Computed values

the reaction CoH(PF3)4* → Co(PF3)4* + H* on Co/Si-terminated CoSi(100) by harmonic transition-state theory on RPBE//rev-vdW-DF2 (remark: no saddle was found on the path; the reactant is unbound in this method, so this means little) → log10(k<sub>f</sub>/s⁻¹) at 200 °C 10.2, log10(k<sub>f</sub>/s⁻¹) at 300 °C 10.8, log10(k<sub>f</sub>/s⁻¹) at 400 °C 11.3
surface reaction CH<sub>3</sub>C(O)CHC(CH<sub>2</sub>)O* + O* ⟶ CH<sub>2</sub>C(O)CHC(CH<sub>2</sub>)O* + OH* on the Co(0001) slab by harmonic transition-state theory on RPBE//rev-vdW-DF2 (remark: the barrier may be too low, as DFT didn't follow the whole path) → common logarithm of the rate constant of the forward reaction in s⁻¹ per site, at 200 °C and unit coverages 3.6, common logarithm of the rate constant of the forward reaction in s⁻¹ per site, at 300 °C and unit coverages 5.2, common logarithm of the rate constant of the forward reaction in s⁻¹ per site, at 400 °C and unit coverages 6.3, log10(k<sub>rev</sub>/s⁻¹) at 300 °C, per site at unit coverages 8.5
reaction MoH2Cp2* → MoH2(cyclo[CCHCHCHCH])(Cp)* + H* on Mo(110) precovered with 1.1 (Cp) per nm², 1.75 nm² of surface per periodic cell by harmonic transition-state theory on RPBE//rev-vdW-DF2 (remark: it may split as it lands; may be too fast, as any rise to the separated fragments isn't counted) → log10(k<sub>f</sub>/s⁻¹) at 200 °C 4.7, log10(k<sub>f</sub>/s⁻¹) at 300 °C 6.2, log10(k<sub>f</sub>/s⁻¹) at 400 °C 7.3
Rh(211) surface reaction cyclo[C(CCO)CCHCHCH](ad) → cyclo[C(C)CCHCHCH](ad) + CO(ad) by harmonic transition-state theory on r2SCAN+rVV10//rev-vdW-DF2 (remark: the same calculation in rev-vdW-DF2 missed its lab check on barriers; the slab's lower magnetic state isn't used) → log10(k<sub>f</sub>/s⁻¹) at 200 °C 9.4, log10(k<sub>f</sub>/s⁻¹) at 300 °C 10.0, log10(k<sub>f</sub>/s⁻¹) at 400 °C 10.5, log10(k<sub>rev</sub>/s⁻¹) at 300 °C, per site at unit coverages 2.8
the reaction acac* + CH3OH* → Hacac* + CH3O* on Ru(10-15), Hacac: acetylacetone (enol), acac: acetylacetonate by harmonic transition-state theory on optB88-vdW//rev-vdW-DF2 (remark: the same calculation in rev-vdW-DF2 missed its lab check on barriers; a lower minimum lies just before the saddle) → common logarithm of the rate constant of the forward reaction in s⁻¹ per site, at 200 °C and unit coverages 9.9, common logarithm of the rate constant of the forward reaction in s⁻¹ per site, at 300 °C and unit coverages 10.3, common logarithm of the rate constant of the forward reaction in s⁻¹ per site, at 400 °C and unit coverages 10.5
*MoO<sub>2</sub>Br<sub>2</sub> + *H → *MoO<sub>2</sub>Br + *HBr on MoSi<sub>2</sub>(10-11) (hexagonal, Si-terminated) by harmonic transition-state theory on r2SCAN+rVV10//rev-vdW-DF2 (remark: the same calculation in rev-vdW-DF2 missed its lab check on barriers) → common logarithm of the rate constant of the forward reaction in s⁻¹ per site, at 200 °C and unit coverages -4.2, common logarithm of the rate constant of the forward reaction in s⁻¹ per site, at 300 °C and unit coverages -1.1, common logarithm of the rate constant of the forward reaction in s⁻¹ per site, at 400 °C and unit coverages 1.1, log10(k<sub>rev</sub>/s⁻¹) at 300 °C, per site at unit coverages 8.9
the reaction MoOCl4* → MoOCl3* + Cl* on Si-terminated Mo5Si3(110) by harmonic transition-state theory on r2SCAN+rVV10//rev-vdW-DF2 (remark: the same calculation in rev-vdW-DF2 missed its lab check on barriers; it probably has a faster way to split) → log10(k<sub>f</sub>/s⁻¹) at 200 °C 11.7, log10(k<sub>f</sub>/s⁻¹) at 300 °C 11.9, log10(k<sub>f</sub>/s⁻¹) at 400 °C 12.1, log₁₀ of the surface reaction probability per collision from the gas phase at 300 °C 0.0
elementary step C<sub>2</sub>H<sub>6</sub>* → C<sub>2</sub>H<sub>5</sub>* + H* at the Al/Ir-terminated (110) surface of IrAl by harmonic transition-state theory on RPBE//rev-vdW-DF2 (remark: the reactant is unbound in this method, so this means little) → log10(k<sub>f</sub>/s⁻¹) at 200 °C 2.8, log10(k<sub>f</sub>/s⁻¹) at 300 °C 4.3, log10(k<sub>f</sub>/s⁻¹) at 400 °C 5.3
elementary step Si<sub>2</sub>Cl<sub>6</sub>* → SiCl<sub>2</sub>SiCl<sub>3</sub>* + Cl* at the Ni/Si-terminated (111) surface of NiSi by harmonic transition-state theory on RPBE//rev-vdW-DF2 (remark: the reactant is unbound in this method, so this means little) → log10(k<sub>f</sub>/s⁻¹) at 200 °C 3.1, log10(k<sub>f</sub>/s⁻¹) at 300 °C 4.7, log10(k<sub>f</sub>/s⁻¹) at 400 °C 5.9
splitting of chemisorbed AlH<sub>3</sub>F into adsorbed AlH<sub>3</sub> and a fluorine adatom on Al-terminated Al<sub>3</sub>Ti(110) by harmonic transition-state theory on rev-vdW-DF2 (remark: this method missed its lab check on barriers) → log10(k<sub>f</sub>/s⁻¹) at 200 °C 8.3, log10(k<sub>f</sub>/s⁻¹) at 300 °C 9.1, log10(k<sub>f</sub>/s⁻¹) at 400 °C 9.7, log10(k<sub>rev</sub>/s⁻¹) at 300 °C, per site at unit coverages 11.4
the reaction CH3C(O)O* + O* → CH2C(O)O* + OH* on Ir(111) by harmonic transition-state theory on optB88-vdW//rev-vdW-DF2 (remark: the same calculation in rev-vdW-DF2 missed its lab check on barriers) → common logarithm of the rate constant of the forward reaction in s⁻¹ per site, at 200 °C and unit coverages -6.0, common logarithm of the rate constant of the forward reaction in s⁻¹ per site, at 300 °C and unit coverages -2.8, common logarithm of the rate constant of the forward reaction in s⁻¹ per site, at 400 °C and unit coverages -0.6, log10(k<sub>rev</sub>/s⁻¹) at 300 °C, per site at unit coverages 4.5
splitting of chemisorbed SiHCl<sub>3</sub> into adsorbed SiCl<sub>3</sub> and a hydrogen adatom on Si-terminated NiSi<sub>2</sub>(111) by harmonic transition-state theory on rev-vdW-DF2 (remark: this method missed its lab check on barriers) → log10(k<sub>f</sub>/s⁻¹) at 200 °C 7.4, log10(k<sub>f</sub>/s⁻¹) at 300 °C 8.2, log10(k<sub>f</sub>/s⁻¹) at 400 °C 8.8, log10(k<sub>rev</sub>/s⁻¹) at 300 °C, per site at unit coverages 1.7, log₁₀ of the surface reaction probability per collision from the gas phase at 300 °C -4.6
CoAl(110), Al/Co-terminated: cyclo[CCHCHCHCH]* → cyclo[CCCHCHCH]* + H* by harmonic transition-state theory on r2SCAN+rVV10//rev-vdW-DF2 (remark: the same calculation in rev-vdW-DF2 missed its lab check on barriers; the slab's lower magnetic state isn't used) → log10(k<sub>f</sub>/s⁻¹) at 200 °C 11.5, log10(k<sub>f</sub>/s⁻¹) at 300 °C 11.8, log10(k<sub>f</sub>/s⁻¹) at 400 °C 12.0, log10(k<sub>rev</sub>/s⁻¹) at 300 °C, per site at unit coverages 4.6
CCCC(a) → CCC(a) + C(a) on the Si-terminated (111) face of the C54 polymorph of TiSi<sub>2</sub> by harmonic transition-state theory on r2SCAN+rVV10//rev-vdW-DF2 (remark: the same calculation in rev-vdW-DF2 missed its lab check on barriers; the surface itself rearranges) → log10(k<sub>f</sub>/s⁻¹) at 200 °C 1.7, log10(k<sub>f</sub>/s⁻¹) at 300 °C 3.7, log10(k<sub>f</sub>/s⁻¹) at 400 °C 5.2, log10(k<sub>rev</sub>/s⁻¹) at 300 °C, per site at unit coverages -0.8
splitting of chemisorbed RuH<sub>2</sub>(PF<sub>3</sub>)<sub>3</sub> into adsorbed RuH(PF<sub>3</sub>)<sub>3</sub> and a hydrogen adatom on Al-terminated RuAl(100) by harmonic transition-state theory on r2SCAN+rVV10//rev-vdW-DF2 (remark: the same calculation in rev-vdW-DF2 missed its lab check on barriers) → log10(k<sub>f</sub>/s⁻¹) at 200 °C 11.3, log10(k<sub>f</sub>/s⁻¹) at 300 °C 11.5, log10(k<sub>f</sub>/s⁻¹) at 400 °C 11.7, log10(k<sub>rev</sub>/s⁻¹) at 300 °C, per site at unit coverages 3.7
the reaction SiCH3* → CH3* + Si* on Si-terminated TaSi2(10-12) by harmonic transition-state theory on optB88-vdW//rev-vdW-DF2 (remark: the same calculation in rev-vdW-DF2 missed its lab check on barriers) → log10(k<sub>f</sub>/s⁻¹) at 200 °C -4.1, log10(k<sub>f</sub>/s⁻¹) at 300 °C -1.2, log10(k<sub>f</sub>/s⁻¹) at 400 °C 0.8, log10(k<sub>rev</sub>/s⁻¹) at 300 °C, per site at unit coverages 1.3
splitting of chemisorbed NbBr<sub>3</sub> into adsorbed NbBr<sub>2</sub> and a bromine adatom on Si-terminated NbSi<sub>2</sub>(10-12) by harmonic transition-state theory on RPBE//rev-vdW-DF2 (remark: the surface itself rearranges) → log10(k<sub>f</sub>/s⁻¹) at 200 °C 9.6, log10(k<sub>f</sub>/s⁻¹) at 300 °C 10.1, log10(k<sub>f</sub>/s⁻¹) at 400 °C 10.5, log10(k<sub>rev</sub>/s⁻¹) at 300 °C, per site at unit coverages 12.1
the reaction Al(N(CH3)2)2(acac)* → Al(N(CH3)2)2* + acac* on Al/Ni-terminated NiAl(110), acac: acetylacetonate by harmonic transition-state theory on rev-vdW-DF2 (remark: this method missed its lab check on barriers; the saddle has no imaginary mode on a rigid slab; the barrier may be too low, as DFT didn't follow the whole path; the saddle is mainly another motion than the bond's breaking) → log10(k<sub>f</sub>/s⁻¹) at 200 °C 1.1, log10(k<sub>f</sub>/s⁻¹) at 300 °C 3.3, log10(k<sub>f</sub>/s⁻¹) at 400 °C 4.8, log10(k<sub>rev</sub>/s⁻¹) at 300 °C, per site at unit coverages 7.0, log₁₀ of the surface reaction probability per collision from the gas phase at 300 °C -0.2
the reaction Sc(C2H5)Br2* → ScBr2* + C2H5* on Al/Sc-terminated Al3Sc(111) by harmonic transition-state theory on r2SCAN+rVV10//rev-vdW-DF2 (remark: the same calculation in rev-vdW-DF2 missed its lab check on barriers) → log10(k<sub>f</sub>/s⁻¹) at 200 °C 6.7, log10(k<sub>f</sub>/s⁻¹) at 300 °C 7.8, log10(k<sub>f</sub>/s⁻¹) at 400 °C 8.5, log10(k<sub>rev</sub>/s⁻¹) at 300 °C, per site at unit coverages 9.1
loss of one Cl atom from adsorbed WCl<sub>2</sub> to the W(110) surface, leaving WCl* and Cl* by harmonic transition-state theory on r2SCAN+rVV10//rev-vdW-DF2 (remark: the same calculation in rev-vdW-DF2 missed its lab check on barriers) → log10(k<sub>f</sub>/s⁻¹) at 200 °C 4.7, log10(k<sub>f</sub>/s⁻¹) at 300 °C 6.2, log10(k<sub>f</sub>/s⁻¹) at 400 °C 7.3, log10(k<sub>rev</sub>/s⁻¹) at 300 °C, per site at unit coverages 5.3
the reaction H2* → 2 H* on Al-terminated θ-CuAl2(001) precovered with 2.7 (Cp) per nm², 1.83 nm² cell by harmonic transition-state theory on rev-vdW-DF2 (remark: this method missed its lab check on clean surfaces' barriers) → log10(k<sub>f</sub>/s⁻¹) at 200 °C 0.3, log10(k<sub>f</sub>/s⁻¹) at 300 °C 2.1, log10(k<sub>f</sub>/s⁻¹) at 400 °C 3.3, log10(k<sub>rev</sub>/s⁻¹) at 300 °C, per site at unit coverages 4.4, log10 of the reactive uptake coefficient at 300 °C, excluding site blocking by the layer -10.2
reaction star-C4* → CCC* + C* on Al/Rh-terminated RhAl(110), star-C4: three bare carbon atoms around a fourth by harmonic transition-state theory on optB88-vdW//rev-vdW-DF2 (remark: the same calculation in rev-vdW-DF2 missed its lab check on barriers) → log10(k<sub>f</sub>/s⁻¹) at 200 °C 4.3, log10(k<sub>f</sub>/s⁻¹) at 300 °C 5.9, log10(k<sub>f</sub>/s⁻¹) at 400 °C 7.1, log10(k<sub>rev</sub>/s⁻¹) at 300 °C, per site at unit coverages -0.1
*TaBr<sub>5</sub> + *AlH<sub>2</sub> → *TaBr<sub>4</sub> + *AlH<sub>2</sub>Br on Al-terminated Al<sub>3</sub>Ta(110) by harmonic transition-state theory on optB88-vdW//rev-vdW-DF2 (remark: the same calculation in rev-vdW-DF2 missed its lab check on barriers; only an estimate, as no saddle converged) → common logarithm of the rate constant of the forward reaction in s⁻¹ per site, at 200 °C and unit coverages 12.8, common logarithm of the rate constant of the forward reaction in s⁻¹ per site, at 300 °C and unit coverages 12.7, common logarithm of the rate constant of the forward reaction in s⁻¹ per site, at 400 °C and unit coverages 12.7, log10(k<sub>rev</sub>/s⁻¹) at 300 °C, per site at unit coverages -1.1
reaction CH<sub>3</sub>CH(a) → CH<sub>3</sub>C(a) + H(a) on IrSi(011), Si termination, b < a < c axis convention by harmonic transition-state theory on r2SCAN+rVV10//rev-vdW-DF2 (remark: the same calculation in rev-vdW-DF2 missed its lab check on barriers) → log10(k<sub>f</sub>/s⁻¹) at 200 °C 1.6, log10(k<sub>f</sub>/s⁻¹) at 300 °C 3.6, log10(k<sub>f</sub>/s⁻¹) at 400 °C 5.1, log10(k<sub>rev</sub>/s⁻¹) at 300 °C, per site at unit coverages 7.2